Simulation summary

Task: estimate the r²SCAN+rVV10 result for Fm-3m Ag(100)/F-43m HfPdSn(110), fit 2 (remark: this method failed a lab check: work of separation).
Answer: work of interfacial separation 2.33 J/m2

Q: What does r²SCAN+rVV10 give for Pbca HfO2(010)/F-43m GaP(110)?
A: The work of interfacial separation is 1.51 J/m2, the d_min (film–substrate) is 1.93 angstrom and the interface dipole potential is -0.516 eV.